The (100) face of MgCu2GeSe4 [#121] (5.7 Å film) was studied in r²SCAN+D3(BJ), where its E_vac − E_CBM equals 3.54 eV.
TaNiGa [#107] was studied in DFT (PBEsol), where its ΔHf equals -0.33 eV/atom.
The point defect Co_{Al} in Ag2Al2Se3Te [#5] (12.5% Co) was studied in hybrid DFT (HSE06), where its computed largest spacing between adjacent energy levels near the Fermi level equals 1.869 eV, its computed energy of the lowest unoccupied state relative to the highest occupied state equals 0.000 eV, its total spin moment per cell equals 2.005 Bohr magnetons and its maximum local spin moment equals 2.415 Bohr magnetons.
TiNb2Ru3 [P4/mmm] was studied in DFT (PBEsol), where its K0 equals 249 GPa.
Within DFT (r2SCAN), Pt3Al [#221] is found to have an average DOS within approximately ±0.4 eV of the Fermi level of 0.586 states/eV per atom.
The point defect N_{S} (site 3 of 3) in Cd5S3Te2 [#8] (1 in 9) was studied in hybrid DFT (HSE06) (remark: doubtful: it includes the strain energy of another functional's geometry), where its energy of substitution equals 4.31 eV.
MoAl2 [#63] was studied in DFT (PBEsol), where its average DOS within approximately ±0.4 eV of the Fermi level equals 0.304 states/eV per atom.
YZrSe3 [#11] was studied in DFT (PBEsol), where its elastic Debye temperature θD equals 294.0 K.
A 2D sheet of FeCoTe4 [#10] (1 layer) was studied in r²SCAN+rVV10, where its average DOS within approximately ±0.2 eV of the Fermi level equals 0.443 states/eV per atom and its maximum local spin moment equals 2.366 Bohr magnetons.
The (010) face of TbSeO3Cl [#62] (3.5 Å film) was studied in HISS, where its valence band maximum below the vacuum level equals 8.52 eV.
The (11-20) face of Mg2PtAl [#194] (10.9 Å film) was studied in optPBE-vdW, where its work function φ equals 4.34 eV.
Within r²SCAN+rVV10, ZrTi3Ni4Ge4 [#215] is found to have a harmonic average of the effective mass of holes over crystal directions of 0.737 mₑ and an energy relative to the composition-weighted average of TiNiGe and ZrNiGe in their F-43m forms of 17.31 meV per atom.